Computed values

According to LAK on r2SCAN geometries, a Zn atom (bonded to 5 O; 3.39 Å from the defect) at an O vacancy holding one H (charge +1; as H on metal; the missing O was bonded to 2 In, 1 Ga and 1 Zn; nearest metals Ga at 1.8 Å, Zn at 2.2 Å, In at 2.6 Å, In at 2.8 Å and Ga at 3.3 Å) in a-InGaZnO4 (cooling rate 270 K/ps) (remark: such values missed their lab check; a learned potential made the glass) has a ⁶⁷Zn quadrupolar coupling constant C_Q of 13.2 MHz. At the transition-state theory on r2SCAN+rVV10 level, bis(tert-butylimido)bis(dimethylamido)molybdenum adsorbed on a full inhibitor layer of butylphosphonic acid (bound by BuPO3H2 + OH* → PC4H10O3* + H2O; 3.4 per nm²), less one molecule per cell, on amorphous SiO2 with 4.1 OH per 100 Å² of surface (1.45 nm² cell) (remark: not checked against measurements; one patch of a glass that a learned potential made; the slab has a lower form; with estimated vibrations) shows an Arrhenius activation energy Ea,des for desorption of the intact molecule, T = 250 °C of 0.89 eV, a log10 A (s⁻¹), molecular desorption, 250 °C of 19.7, a 150 °C rate constant for desorption as the intact molecule, as log10(k/s⁻¹) of 9.1, a 250 °C rate constant for desorption as the intact molecule, as log10(k/s⁻¹) of 11.1 and a 350 °C rate constant for desorption as the intact molecule, as log10(k/s⁻¹) of 12.5.